polar o-phase (Pca21) ZrO$_2$ (101) film with 8 layers of metal ions and vacuum on both sides, polar axis c, with 5 H2O taken up on each face per 37 Å² cell
functional: r²SCAN+rVV10
remark: not checked against measurements; it may have no barrier to the lower form; only metastable
effective coordination number in cation layer 7, counted from the positively polarized surface: 6.7
effective coordination number in cation layer 8, counted from the positively polarized surface: 6.6

free-standing (011)-oriented film of polar orthorhombic HfO$_2$ (Pmn21, 8 cation layers thick), indexed on a 3.4 × 5.1 × 3.8 Å cell, bare, faces named by its polarization as cut
functional: r²SCAN+rVV10
remark: not checked against measurements; the film left that phase as it relaxed, and what it became depends on the search; the phase may yet survive in DFT; a lower form may have been missed
effective coordination number in cation layer 7, counted from the positively polarized surface: 6.7
effective coordination number in cation layer 8, counted from the positively polarized surface: 5.8

polar o-phase (Pca21) Hf$_{0.5}$Zr$_{0.5}$O$_2$ (101) film with 8 layers of metal ions and vacuum on both sides, polar axis c, Hf and Zr in alternate planes, with 3 × (O replaced by NH) on each face per 37 Å² cell
functional: r²SCAN+rVV10
remark: not checked against measurements; it may have no barrier to the lower form; only metastable
effective coordination number in cation layer 7, counted from the positively polarized surface: 6.3
effective coordination number in cation layer 8, counted from the positively polarized surface: 5.0